Task: estimate the optB88-vdW//rev-vdW-DF2 result for C2H2 adsorbed on the W(110) surface (remark: the same calculation in rev-vdW-DF2 missed its lab check on binding energies).
Answer: Gibbs free energy change on adsorption (harmonic) at 200 °C and 10 Pa -3.06 eV, Gibbs free energy change on adsorption (harmonic) at 300 °C and 10 Pa -2.80 eV and Gibbs free energy change on adsorption (harmonic) at 400 °C and 10 Pa -2.54 eV